SnSi4C3Ge2 (R3m)
functional: rev-vdW-DF2
formation energy from the elements: 0.10 eV/atom